intermetallic Mn$_2$CoZn (space group F$\bar{4}$3m, #216)
functional: DFT (PBEsol)
remark: not the ground state
calculated band gap: 0.00 eV

C$_3$NH$_5$I, freestanding sheet, lattice fixed to that of C$_3$NH$_5$Br
functional: HSE06 hybrid DFT
calculated band gap: 4.64 eV

NiPt3Se4 (space group Fmmm)
functional: r2SCAN meta-GGA
density of states within about 0.2 eV of the Fermi level: 0.272 states/eV per atom

P$_2$AsSe$_2$ (space group C2/m, #12)
functional: rev-vdW-DF2
volume: 21.5 Å³/atom